DFT results

We ran rigid-ion Morse (force field) on Mn2ZrSnO6 (R3) (remark: without LO-TO splitting) and found that its highest zone-center phonon frequency is 837 cm-1.
We ran DFT (LDA) on WMoS3Se (P3m1) and found that its theoretical band gap is 0.82 eV.
When Mn4Ni3Pd (Im-3m) (at 12 GPa) is calculated with DFT (LDA), the net magnetic moment is 0.00 μB/atom.
We ran DFT-PBE on BaAl2B2O7 (R32) (+3% biaxial strain in the (0001) plane) and found that its mean electron effective mass is 0.54 m_e.
As measured, MnPd (CuAuI type, P4/mmm) has an ordered moment of 4.4 μB (for Mn, 298 K, neutron diffraction). We ran DFT-PBEsol on CuAu-I-type MnPd and found that its largest spin moment on one atom is 3.793 μB.
When SiAl7 (P4/mmm) is calculated with DFT-PBEsol, the bulk modulus is 83 GPa.
When ScInBN3 (P-3m1) is calculated with DFT-PBE (remark: doubtful), the density of states within about 0.4 eV of the Fermi level is 0.197 states/eV per atom.
We ran TPSS on NaBi2 (Fd-3m) (remark: doubtful) and found that its density of states within about 0.2 eV of the Fermi level is 0.626 states/eV per atom.
When NiZnS2 (C2/m) is calculated with DFT-PBEsol, the density is 4.972 g/cm³, the mean distance to the nearest neighbour is 2.222 Å, the lattice constant a is 6.744 Å, the lattice constant b is 3.293 Å, the lattice constant c is 6.516 Å and the β of the conventional cell is 119.7 °.
Measurements on MnRuAs (P-62m) find a saturation moment per atom of 1.3 μB (Fe2P type). We ran revPBE on MnRuAs (P-62m) and found that its net magnetic moment is 1.33 μB/atom.
We ran DFT-PBEsol on Nb4PtZn (C2/m) and found that its formation energy is -0.12 eV/atom.
When Ag3Cu3Sn2 (Pmm2) (-3% biaxial strain in the (001) plane) is calculated with DFT (LDA) (remark: doubtful: the k-mesh, or the interpolation on it, may be too coarse), the density of states within about 0.2 eV of the Fermi level is 0.264 states/eV per atom.